HSE run on beta-silicon nitride, vanadium replacing Si, net spin 2 μB at charge -1 and 3 μB at charge -2 (remark: such barriers missed their lab check, and real ones can be far lower) finished: classical electron-capture energy barrier from the crossing of the configuration-coordinate curves, initial charge -1 = 0.00 eV, activation barrier for capture of an electron at charge -1, Marcus model = 0.00 eV
HISS run on alpha-quartz SiO2 (P3221), Ga on Si's site next to interstitial H, net spin 1 μB at charge -1 and 0 μB at charge -2, in a metastable form at charge -1 (remark: one charge is never the lowest (negative U); the pair isn't bound at some charges; one vibration describes it poorly; such barriers missed their lab check, and real ones can be far lower) finished: classical electron-capture energy barrier from the crossing of the configuration-coordinate curves, initial charge -1 = 0.01 eV, activation barrier for capture of an electron at charge -1, Marcus model = 0.01 eV
HSE run on monoclinic HfO2 (P21/c), Zr on Hf's site next to a vacancy of O, on the O site with 3 Hf neighbours at a mean 2.08 Å, net spin 1 μB at charge +1 and 0 μB at charge 0, in a metastable form at charge 0 (remark: the host also self-traps holes; such barriers missed their lab check, and real ones can be far lower) finished: classical h⁺ capture barrier (CCD curve crossing, q_initial = 0) = 2.44 eV, Marcus activation energy for hole capture by the defect in charge state 0 = 2.41 eV
DD-r²SCAN run on 4H-silicon carbide (No. 186), F–vacancy complex (FC–VSi), on the hexagonal site of Si and the quasi-cubic site of C, net spin 1 μB at charge +2 and 2 μB at charge +1 (remark: may be a broken-symmetry spin state; such barriers missed their lab check, and real ones can be far lower) finished: classical h⁺ capture barrier (CCD curve crossing, q_initial = +1) = 0.42 eV, Marcus activation energy for hole capture by the defect in charge state +1 = 0.40 eV
HISS run on β-Ga2O3 (C2/m), As on O's site, on the O site with 3 Ga neighbours at a mean 1.91 Å, net spin 0 μB at charge +3 and 1 μB at charge +2, in a metastable form at charge +3 (remark: it has rearranged away from the named sites; one charge is never the lowest (negative U); the carrier changes its orbital on the way; from an extrapolated curve; such barriers missed their lab check, and real ones can be far lower) finished: classical electron-capture energy barrier from the crossing of the configuration-coordinate curves, initial charge +3 = 0.00 eV
HSE run on wurtzite gallium(III) nitride (No. 186), Co replacing Ga (CoGa), net spin 4 μB at charge 0 and 3 μB at charge -1 (remark: such barriers missed their lab check, and real ones can be far lower) finished: classical electron-capture energy barrier from the crossing of the configuration-coordinate curves, initial charge 0 = 0.83 eV, activation barrier for capture of an electron at charge 0, Marcus model = 0.75 eV, Marcus activation energy for hole capture by the defect in charge state -1 = 0.45 eV
DD-r²SCAN run on InGaZnO4 (IGZO) (No. 10), vacancy–H complex (V_O–H_i), with its cations ordered, on the O site with 1 Ga + 3 In neighbours at a mean 2.15 Å, net spin 0 μB at charge +3 and 1 μB at charge +2, in a metastable form at charge +2 (remark: one charge is never the lowest (negative U); the pair isn't bound at some charges; an unsure charge correction; such barriers missed their lab check, and real ones can be far lower) finished: classical h⁺ capture barrier (CCD curve crossing, q_initial = +2) = 1.18 eV
HSE run on diamond cubic Si (Fd-3m), interstitial Zr, net spin 2 μB at charge +2 and 3 μB at charge +1 (remark: the spin is unsure; from an extrapolated curve; such barriers missed their lab check, and real ones can be far lower) finished: classical h⁺ capture barrier (CCD curve crossing, q_initial = +1) = 0.13 eV
HSE run on zinc-blende indium(III) phosphide, Ir replacing In (IrIn), net spin 0 μB at charge +2 and 1 μB at charge +1 (remark: from an extrapolated curve; such barriers missed their lab check, and real ones can be far lower) finished: classical electron-capture energy barrier from the crossing of the configuration-coordinate curves, initial charge +2 = 0.91 eV
DD-r²SCAN run on monoclinic zirconium oxide, W replacing Zr (WZr), net spin 0 μB at charge +2 and 1 μB at charge +1 (remark: such barriers missed their lab check, and real ones can be far lower) finished: classical electron-capture energy barrier from the crossing of the configuration-coordinate curves, initial charge +2 = 0.91 eV, activation barrier for capture of an electron at charge +2, Marcus model = 0.90 eV
HSE run on ordered Hf0.5Zr0.5O2 (No. 7), H interstitial defect (H_i), net spin 0 μB at charge +1 and 1 μB at charge 0 (remark: one charge is never the lowest (negative U); from an extrapolated curve; such barriers missed their lab check, and real ones can be far lower) finished: classical electron-capture energy barrier from the crossing of the configuration-coordinate curves, initial charge +1 = 0.10 eV, activation barrier for capture of an electron at charge +1, Marcus model = 0.12 eV
DD-r²SCAN run on zinc-blende Si0.5Ge0.5, N replacing Si (NSi), an ordered alloy, net spin 1 μB at charge 0 and 0 μB at charge -1, in a metastable form at charge -1 (remark: the same atoms are lower as another defect; such barriers missed their lab check, and real ones can be far lower) finished: classical electron-capture energy barrier from the crossing of the configuration-coordinate curves, initial charge 0 = 0.49 eV, activation barrier for capture of an electron at charge 0, Marcus model = 0.44 eV